DFT results

At the PBEsol (partly with r2SCAN force constants) + T-matrix and Boltzmann transport level, Cr at the C position (CrC) in 4H-silicon carbide (1 × 10²⁰ cm⁻³ neutral defects at C k sites of the 4H polytype, 2 unpaired electrons each, off-site Cr after relaxation (similar to a vacancy–interstitial pair), isotropic average) (remark: the same calculation in r2SCAN missed its lab check; leaves out scattering by the defect's spin or reorientation; from a small supercell, whose images affect the defect strongly) shows a LTC at 300 K with the defect modelled solely by its mass difference ΔM of 241 W m⁻¹ K⁻¹ and a phonon thermal conductivity at 300 K with defect-induced force-constant changes but no mass difference of 175 W m⁻¹ K⁻¹.